DFT results

Al4Te2SeS (space group P3m1, No. 156) | PET-MAD-S 1.6+D3(BJ) (machine-learned potential) | lowest Γ-point phonon frequency excluding acoustic modes (imaginary reported as negative): 23.15 cm-1
MgZnSn2O6 (space group R3) | DFT-PBEsol | hole effective mass (harmonic mean over directions): 2.002 m_e
AuBr (gold bromide), freestanding sheet, -1% in-plane biaxial strain | PBE0@PBE | calculated energy gap: 3.76 eV
RbFeGe3O8 (space group C2, No. 5) | PBE+U | volume: 17.6 Å³/atom